## hydrogen interstitial (H_i) in a-In-Ga-Zn-O with In:Ga:Zn = 1:1:2, 162-atom sample no. 8
r2SCAN + transition-state theory results
remark: a learned potential made the glass; not checked against measurements
ratio of the proton's diffusivity to the deuteron's (at 100 °C): 2.1
ratio of the proton's diffusivity to the deuteron's (at 200 °C): 1.8
ratio of the proton's diffusivity to the deuteron's (at 300 °C): 1.7
ratio of the proton's diffusivity to the deuteron's (at 400 °C): 1.5

## hydrogen interstitial (H_i) in a-In-Ga-Zn-O with In:Ga:Zn = 10:1:1, 177-atom sample no. 6
r2SCAN + transition-state theory results
remark: a learned potential made the glass; not checked against measurements
ratio of the proton's diffusivity to the deuteron's (at 100 °C): 1.9
ratio of the proton's diffusivity to the deuteron's (at 200 °C): 1.7
ratio of the proton's diffusivity to the deuteron's (at 300 °C): 1.6

## hydrogen interstitial (H_i) in amorphous In-Ti oxide with In:Ti = 5:1, 155-atom sample no. 3
r2SCAN + transition-state theory results
remark: a learned potential made the glass; not checked against measurements
ratio of the proton's diffusivity to the deuteron's (at 100 °C): 3.5
ratio of the proton's diffusivity to the deuteron's (at 200 °C): 2.3
ratio of the proton's diffusivity to the deuteron's (at 300 °C): 1.8
ratio of the proton's diffusivity to the deuteron's (at 400 °C): 1.6